| crystal | system | method | remark | shortest Cl(adsorbate)-La(surface) bond length [angstrom] | shortest Zr(adsorbate)-O(surface) bond length [angstrom] | shortest hydrogen bond donated by surface O-H groups, H···Cl distance [angstrom] | largest change in Zr-Cl bond length on adsorption [angstrom] |
|---|---|---|---|---|---|---|---|
| ZrCl4 adsorbed on hydroxylated hexagonal La2O3(0001), with 10.0 OH per nm² | coverage 0.83 per nm², intact | r2SCAN+rVV10 | one of several forms of this termination; the surface is metastable, as it has a lower form; a bond of the surface opens | 3.11 | 1.97 | 2.15 | 0.275 |